Computed values

[r²SCAN] ScNi2Sn in Fm-3m, on the lattice of ScNi2Ga: net magnetic moment μ = 0.00 μ_B/atom
[r2SCAN+D3(BJ)] Ir2GeSi in Fm-3m (remark: doubtful): net magnetic moment μ = 0.30 μ_B/atom
[SCAN] CsCl-type NiGa, keeping the NiAl lattice: net magnetic moment μ = 0.00 μ_B/atom
[AM05] trigonal TiVCN in P3m1, #156: net magnetic moment μ = 0.09 μ_B/atom